When CH3N(C)CH2CNC adsorbed on Co(0001) is calculated with rev-vdW-DF2, the shortest bond from adsorbate C to surface Co is 1.80 Å, the longest C-N bond length within the adsorbate is 1.46 Å and the C-C bond length within the adsorbate is 1.52 Å.
When Al/Co-terminated CoAl(110) with adsorbed cyclo-C(CH2CH3)CH2CH2CH2CH is calculated with rev-vdW-DF2, the shortest bond from adsorbate C to surface Co is 2.07 Å, the shortest bond from adsorbate C to surface Al is 2.38 Å, the shortest bond from adsorbate H to surface Co is 1.75 Å, the longest C-C bond length within the adsorbate is 1.56 Å and the C-H bond length within the adsorbate is 1.17 Å.